Calculated properties

When C11H10Cu2I2N2S [P-1] is calculated with r2SCAN with spin–orbit coupling, the valence-band spin splitting is 0.00 meV, the coefficient α of the SOC-induced valence-band spin splitting is 0.00 eV Å, the spin splitting ΔCB is 0.00 meV and the conduction-band spin-splitting coefficient α is 0.00 eV Å. We ran r2SCAN with spin–orbit coupling on K2Sc(CO3)(PO4) [P21/m] and found that its valence-band spin splitting is 0.00 meV, its coefficient α of the SOC-induced valence-band spin splitting is 0.00 eV Å, its spin splitting ΔCB is 0.00 meV and its conduction-band spin-splitting coefficient α is 0.00 eV Å.